Computed values

slab model of the monoclinic HfO2 (-111) surface (P21/c, free-standing, 6 cation layers), bare, doped with 2 Al for Hf and 1 O vacancy per 44 Å² cell, dopants in the second cation layer
functional: r²SCAN+rVV10
remark: not checked against measurements
E_sol(Al) w.r.t. α-Al₂O₃ and monoclinic HfO2: 1.218 eV per Al
dopant-induced shift in the vacuum-level step ΔE_vac (dopant side minus far side): -0.28 eV

polar o-phase (Pca21) ZrO2 (001) film with 6 layers of metal ions and vacuum on both sides, polar axis c, 1×2 cell, with 2 × (OH⁻ added on the positive face and H⁺ added on the negative face), doped with 1 Al for Zr and 1 interstitial H per 53 Å² cell, dopants in the outermost cation layer at the polarization's positive face
functional: PBEsol on r²SCAN+rVV10 geometries
remark: not checked against measurements
Al solution energy with α-Al2O3 and H2O as reactants and monoclinic ZrO2 as product: -0.732 eV per Al